Crystal & Symmetry & System & Functional & Remark & Result \\
\hline
ordered Ge$_{0.2}$Si$_{0.8}$C & R3m & - & optB88-vdW & - & direction-averaged hole mass m$_h$ (harmonic mean) 0.527 mₑ \\
Na$_{12}$Au$_2$CuAgO$_8$ & Amm2 & -3% biaxial strain in (001), no Poisson relaxation & DFT (PBE) & doubtful & direction-averaged hole mass m$_h$ (harmonic mean) 9.269 mₑ \\
TiSn2Si3O12 & P2 & -1% biaxial strain in the (100) plane & r2SCAN meta-GGA & doubtful & direction-averaged hole mass m$_h$ (harmonic mean) 5.870 mₑ \\
ordered Hf$_{0.5}$Ti$_{0.5}$O$_2$ & Pnc2 & - & DFT (PBEsol) & - & direction-averaged hole mass m$_h$ (harmonic mean) 1.642 mₑ \\
Y2TaNbO8 & C222 & - & DFT (PBE) & doubtful & direction-averaged hole mass m$_h$ (harmonic mean) 2.934 mₑ \\
Mg2CdZnO4 & R3m & - & DFT (PBE) & - & direction-averaged hole mass m$_h$ (harmonic mean) 1.154 mₑ \\
LuGaAl$_2$O$_6$ & R3 & - & DFT (PBE) & - & direction-averaged hole mass m$_h$ (harmonic mean) 1.661 mₑ \\
GeSi$_5$C$_5$Sn & R3 & - & DFT (PBE) & - & direction-averaged hole mass m$_h$ (harmonic mean) 0.585 mₑ; VRH shear modulus G 126.1 GPa; VRH-averaged elastic modulus E 298.9 GPa; elastic stiffness coefficient c$_{11}$ 355.5 GPa; elastic stiffness coefficient c$_{12}$ 87.09 GPa \\
Pb$_2$OF$_5$ & C2/m & in the Sn$_2$OF$_5$ lattice & DFT-LDA & doubtful & direction-averaged hole mass m$_h$ (harmonic mean) 2.380 mₑ \\
PbCaHf2O6 & P4/mmm & at 3 GPa & DFT (PBEsol) & - & direction-averaged hole mass m$_h$ (harmonic mean) 0.510 mₑ \\
ordered Hf$_{0.5}$Ti$_{0.5}$F$_4$ & P2 & - & DFT (PBE) & doubtful & direction-averaged hole mass m$_h$ (harmonic mean) 6.043 mₑ \\
BaSi$_6$N$_8$ & Imm2 & sheared by +1.8% between the [001] and [010] axes & DFT (PBEsol) & - & direction-averaged hole mass m$_h$ (harmonic mean) 1.758 mₑ; energy relative to the unstrained structure 0.909 meV atom⁻¹; σ$_{shear}$ 1.350 GPa \\
La4LuSc3O12 & P-1 & +3% shear strain between [010] and [100] & DFT (PBEsol) & doubtful & direction-averaged hole mass m$_h$ (harmonic mean) 1.138 mₑ \\
ordered Mg$_{0.2}$Zn$_{0.8}$O & I-4m2 & - & SCAN & - & direction-averaged hole mass m$_h$ (harmonic mean) 0.745 mₑ \\
cubic perovskite PbTiO$_3$ & - & - & r2SCAN meta-GGA & - & direction-averaged hole mass m$_h$ (harmonic mean) 0.447 mₑ \\
ordered AlSe$_{0.5}$S$_{0.5}$ & R3m & - & PBE+D3 & - & direction-averaged hole mass m$_h$ (harmonic mean) 0.529 mₑ; VRH shear modulus G 20.05 GPa; VRH-averaged elastic modulus E 50.32 GPa; elastic stiffness coefficient c$_{11}$ 103.2 GPa; elastic stiffness coefficient c$_{12}$ 26.35 GPa \\
Ge$_2$SbNbO$_6$ & Amm2 & - & DFT (PBE) & - & direction-averaged hole mass m$_h$ (harmonic mean) 0.686 mₑ \\
ordered Si$_{0.5}$Ge$_{0.5}$ & R-3m & uniaxial [0001] strain of +0.5% & revPBE & - & direction-averaged hole mass m$_h$ (harmonic mean) 0.155 mₑ \\
Ga8Te2Se3S3 & Cm & - & mBJ & - & direction-averaged hole mass m$_h$ (harmonic mean) 0.518 mₑ \\
ordered Sn$_{0.2}$Si$_{0.8}$C & I-4 & - & GLLB-SC & - & direction-averaged hole mass m$_h$ (harmonic mean) 0.496 mₑ \\
Cs3BrI2 & C2/m & - & DFT (PBEsol) & - & direction-averaged hole mass m$_h$ (harmonic mean) 1.070 mₑ \\
karrooite (MgTi$_2$O$_5$) & - & -1% biaxial strain parallel to (100) & GFN1-xTB (tight binding) & - & direction-averaged hole mass m$_h$ (harmonic mean) 0.772 mₑ; energy relative to the unstrained structure 1.095 meV atom⁻¹; average in-plane stress (tensile positive) -1.784 GPa \\
ordered InAg$_2$Cl$_{2.5}$Br$_{0.5}$ & P3m1 & - & DFT (PBE) & - & direction-averaged hole mass m$_h$ (harmonic mean) 1.087 mₑ \\
ordered Mg$_{0.375}$Cd$_{0.625}$O & Pm & - & DFT (PBE) & doubtful & direction-averaged hole mass m$_h$ (harmonic mean) 0.544 mₑ \\